Simulation summary

compound  system  theory  remark  Maxwellian electron-impact ionization rate coefficient at T$_{e}$ = 2 eV [m³/s]  Maxwellian electron-impact ionization rate coefficient at T$_{e}$ = 3 eV [m³/s]  Maxwellian electron-impact ionization rate coefficient at T$_{e}$ = 5 eV [m³/s]  Maxwellian electron-impact ionization rate coefficient at T$_{e}$ = 10 eV [m³/s]
gaseous Si(NCO)4  name: tetrakis(isocyanato)silane  binary-encounter-Bethe (BEB) theory on G0W0 levels//ωB97X-D3(BJ)  not checked against measurements  1.7e-16  1.9e-15  1.6e-14  1e-13
gaseous W(C2Me2)(CO)5  name: (2-butyne)pentacarbonyltungsten  binary-encounter-Bethe (BEB) theory on Hartree-Fock orbitals with an ωB97M-V threshold  not checked against measurements  1.4e-15  7.5e-15  3.8e-14  1.8e-13